HSE06 run on tetragonal Au2PbSb [P4/mmm] finished: DOS near EF (about ±0.2 eV) = 0.398 states/eV per atom, average vF = 12.26 10⁵ m/s
OFR2 run on tetragonal TaAu5 [P4/mmm] finished: DOS near EF (about ±0.2 eV) = 0.446 states/eV per atom
r2SCAN run on orthorhombic Ag2InF5 [Cmcm] (remark: doubtful: it includes the strain energy of another functional's geometry) finished: formation energy per atom = -1.95 eV/atom
PBEsol run on rhombohedral ordered Hf0.75Ti0.25Fe2 [R3m] (remark: doubtful) finished: DOS near EF (about ±0.4 eV) = 0.962 states/eV per atom, DOS spin polarization near EF = -11.71 %, largest on-site spin moment = 1.750 μ_B
PBEsol run on tetragonal Zr3Pt4As4 [I-42m] finished: min. optical phonon freq. at Γ (imag. as negative) = 81.47 cm-1
SevenNet-0 (machine-learned potential) run on BaMnOsO6 [P312], -3% biaxial strain in the (0001) plane finished: V/N = 14.8 Å3/atom
HSE06 run on In2AlGaP2As2 [Ima2] finished: relative energy E_rel (reference: P2 ordering) = 6.254 meV atom⁻¹
vdW-DF-C09 run on orthorhombic BaAg2SiS3Se [Cmm2] finished: electron band mass = 0.20 m_e